Computed values

Crystal; Space group; System; Method; Remark; Harmonic nickel–germanium stretch constant for the 6 closest germanium atoms [eV/Å²]
diamond-cubic Ge; Fd-3m; interstitial Ni atom (Ni_i), neutral; DFT-PBEsol; "the host's gap nearly or wholly closes in this functional; rough, as an atom is too loosely held to be harmonic; sensitive to a small gap between the defect's levels"; 3.1